Calculated properties

We ran r²SCAN+rVV10 on WCl5 on the clean wurtzite ZnO(10-10) surface (molecular adsorption, coverage 0.75 nm⁻²) (remark: a bond of the surface opens) and found that its minimum Cl-Zn distance between adsorbate Cl and surface Zn is 2.25 Å, its minimum W-O distance between adsorbate W and surface O is 1.88 Å and its largest W-Cl bond length change upon adsorption is 0.345 Å.